First-principles data

## Ag2Au4Sb (space group I4/mmm)
r2SCAN results
resistivity times mean free path along worst axis: 14.1 ×10⁻¹⁶ Ω m²

## PdPt3In4 (space group R3)
r2SCAN results
resistivity times mean free path along worst axis: 20.8 ×10⁻¹⁶ Ω m²

## GdPt2In (space group P63/mmc)
r2SCAN results
resistivity times mean free path along worst axis: 16.9 ×10⁻¹⁶ Ω m²
spin polarisation of current: 3 %

## TiIrPtZn (space group I-4m2)
r2SCAN results
resistivity times mean free path along worst axis: 38.7 ×10⁻¹⁶ Ω m²

## Co3Pt (space group Cmmm)
r2SCAN results
resistivity times mean free path along worst axis: 9.32 ×10⁻¹⁶ Ω m²
spin polarisation of current: 42 %

## Ni4Pd2O9 (space group P-3c1)
r2SCAN+U results
resistivity times mean free path along worst axis: 71.9 ×10⁻¹⁶ Ω m²
spin polarisation of current: 100 %

## Ca3Pt2In2 (space group Pbcm)
r2SCAN results
resistivity times mean free path along worst axis: 66.8 ×10⁻¹⁶ Ω m²

## Zr5Si3P (space group P63/mcm)
r2SCAN results
resistivity times mean free path along worst axis: 29.3 ×10⁻¹⁶ Ω m²

## SrCa2Ge4 (space group Immm)
r2SCAN results
resistivity times mean free path along worst axis: 47.3 ×10⁻¹⁶ Ω m²

## TiMnIr2 (space group P4/mmm)
r2SCAN results
resistivity times mean free path along worst axis: 23.0 ×10⁻¹⁶ Ω m²

## Au2Sb3 (space group R-3m)
r2SCAN results
resistivity times mean free path along worst axis: 8.55 ×10⁻¹⁶ Ω m²

## Pt7Sn3 (space group C2/m)
r2SCAN results
resistivity times mean free path along worst axis: 45.8 ×10⁻¹⁶ Ω m²